Compound; Space group; System; Method; Remark; Result
an O vacancy in amorphous In-Zn oxide (In:Zn = 2:1); -; 168-atom sample no. 3, Fermi level at the conduction band minimum, against ½O2; HSE06; "a learned potential made the glass; not checked against measurements; corrected for the glass's own relaxation"; E_form (q = +2, most stable site) 1.28 eV
amorphous HfO2 with 6.7 OH per nm²; -; reaction O-H* + SiMe2(nBu)(NMe2) → O-SiMe2(nBu)* + HNMe2 (SiMe2(nBu)(NMe2) = butyl(dimethylamino)dimethylsilane), 1.19 nm² cell, gas at 10 Pa; transition-state theory on rev-vdW-DF2//r2SCAN+rVV10; "not checked against measurements; one patch of a glass that a learned potential made"; "−k_B d ln k_des/d(1/T) of the gaseous product at 250 °C 0.74 eV; lg(k_des/s⁻¹) for gaseous product desorption, T = 250 °C 9.4"
adlayer of tmm on Ru/Si-terminated CsCl-type RuSi(110); -; 0.97 nm² cell, tmm: trimethylenemethane; r2SCAN+rVV10//rev-vdW-DF2; "not checked against measurements; the surface itself rearranges; a forced packing, past saturation"; ΔE_f per adsorbate at 6.2 nm^-2 vs. CH4(g) and H2(g), mean 6.16 eV
alpha-MoTe2; -; Al replacing Mo (Al_Mo); r2SCAN+rVV10; -; "Bader charge on Al for defect charge state q = -1 1.99 e; Bader charge on Al for defect charge state q = -2 2.00 e"
reaction CH3CH(C)NCHC* + O* → CH3C(C)NCHC* + OH* on the Ni(111) surface; -; -; r2SCAN+rVV10//rev-vdW-DF2; not checked against measurements; ΔE_r (each adsorbed species calculated separately) -0.50 eV
gaseous ZnMe(NMe2); -; name: (dimethylamido)(methyl)zinc; binary-encounter-Bethe (BEB) theory on Hartree-Fock orbitals with an ωB97M-V threshold; not checked against measurements; "total electron-impact ionization cross section at 50 eV 13.0 Å²; total electron-impact ionization cross section at 70 eV 13.9 Å²; total electron-impact ionization cross section at 100 eV 13.7 Å²; total electron-impact ionization cross section at 200 eV 11.2 Å²; total electron-impact ionization cross section at 500 eV 6.86 Å²; total electron-impact ionization cross section at 1000 eV 4.28 Å²"
amorphous HfO2 on amorphous Al2O3; -; "O atom (bonded to 1 Al at 1.74 Å and 2 Hf at 1.99 to 2.76 Å; 3.2 Å from the defect's centre; 1.3 Å into the amorphous Al2O3 from the interface) at an O vacancy (charge -2; 0.5 Å into the amorphous Al2O3 from the interface) in a stack"; r2SCAN ΔSCF on HSE06 geometries; "atoms' shifts narrowly missed their lab check; one small model of the interface"; XPS binding-energy shift of O 1s from the same atom's defect-free value -0.65 eV
gas-phase ion-pair formation e⁻ + SiH(vinyl) → SiH⁺ + C2H3⁻ + e⁻; -; -; ωB97M-V//ωB97X-D3(BJ); not checked against measurements; reaction threshold energy from thermochemistry at 0 K 10.69 eV
Cu3Pd; #221; (111) antiphase boundary, 1/2[1-10] translation across the fault plane; PBEsol on r2SCAN geometries; the same calculation in r2SCAN missed its lab check; fault energy per unit area 25.9 mJ/m²
amorphous SiO2 with a surface OH density of 4.1 nm⁻²; -; "band of the O-H stretch of hydrogen-bonded OH bonded to Si (the higher in wavenumber of 2 such; one mode per cell) at the reacting site after the step O-H* + O-Hf(C5H5)(NMe2)2* → (O)2Hf(C5H5)(NMe2)* + HNMe2 (earlier: HfCp(NMe2)3 binds at O-H and loses NMe2 as HNMe2), 1.5 nm² surface cell"; PBEsol; "such values missed their lab check in r2SCAN+rVV10; one small patch, and a learned potential made the glass; the product may have lower forms"; harmonic frequency ω 3087 cm-1
Mg–Sc pair (neutral atoms, isolated); -; most stable electronic state found, E = 0 for the dissociated atoms; scalar-relativistic CCSD(T); "not checked against measurements; less sure, as one determinant describes the pair poorly"; "V(r = 1 Å) 72.51 eV; V(r = 1.1 Å) 49.33 eV; V(r = 2.4 Å) 1.236 eV; V(r = 2.6 Å) 0.923 eV; V(r = 2.8 Å) 0.367 eV"
reaction cyclo[C(CCH)CCHCHCH]* → cyclo[C(C)CCHCHCH]* + CH* on Ni/Si-terminated NiSi(111); -; -; harmonic transition-state theory on RPBE//rev-vdW-DF2; "the surface itself rearranges; a much lower path may exist"; log10 k_b (s⁻¹ per site, unit coverages) at 300 °C 0.2